DFT results

At the PET-OMAD-S (machine-learned potential) level, tetragonal Ga2Se4Zn (P-42m) shows an average volume per atom of 23 A^3/atom.

According to r2SCAN+D4, an atomically thin sheet of GaSe (bilayer, 180° twist, Se on top of Se) has an ionization potential of 5.8 eV.

At the PET-OMAD-S (machine-learned potential) level, tetragonal PSb2Y3 (I4/mmm) shows a B0 of 69 GPa.

As measured, Co2Nb (Fd-3m) has a formation enthalpy of -13.7 kcal/mol (298 K). According to DFT-LDA, cubic Co2Nb (Fd-3m) (remark: doubtful: it includes the strain energy of another functional's geometry) has a ΔHf of -0.2 eV per atom.

At the r2SCAN+D3(BJ) level, InGaSe3 (R3m) shows an electron effective mass m* of 0.13 m_0.

According to PET-OMat-S (machine-learned potential), tetragonal Co2HfIn2Pd2Ti (P4/nmm) (2/2 superlattice) has an average volume per atom of 16 A^3/atom.

At the r²SCAN level, orthorhombic Mo2PtRuSi2 (Pmc21) (1/1 superlattice) shows an average bond length from Pt to its 4 closest atoms of 2.428 Å.

According to r²SCAN, Y2SeSF2 (P2/m) (1 + 1 superlattice) has an average volume per atom of 20 A^3/atom.